DFT results

We ran DD-r²SCANH on a neutral V_Cl center in Hg₃As₂Cl₂ in P1̄ (supercell size: 35 atoms) (remark: doubtful) and found that its calculated max. energy gap near E_F is 1.226 eV.
When a Ta_In center in thortveitite-type indium germanate (doped with 16.7% tantalum) is calculated with HSE06 hybrid DFT, the calculated max. energy gap near E_F is 3.416 eV and the calculated HOMO-LUMO gap is 0.000 eV. As measured, undoped In2Ge2O7 (C2/m) has a band gap of 4.43 eV.
We ran HSE06 hybrid DFT on a neutral V_Sr center in SrPbTi₂O₆ in C2/m (supercell size: 40 atoms) and found that its calculated max. energy gap near E_F is 2.395 eV and its calculated HOMO-LUMO gap is 2.395 eV. In experiments on Pb0.5Sr0.5TiO3 (alloy), the optical gap is 3.55 eV (film).
We ran HSE06+D3(BJ) on Sb2AsS2 in C2/m and found that its calculated max. energy gap near E_F is 0.632 eV and its calculated HOMO-LUMO gap is 0.632 eV.